Computed values

With r²SCAN+rVV10, we obtain for pseudomorphic Ag on Ir(100) (1 monolayer) a work function Φ of 4.50 eV, a shortest distance between the first layer and substrate Ir atoms of 2.87 Å, a Bader charge per atom in the first layer of 0.06 e, a magnitude of the topmost atomic layer's Hirshfeld magnetic moment per atom (spin only) of 0.00 μ_B and a d-band center (εd) of the topmost layer relative to EF of -4.21 eV.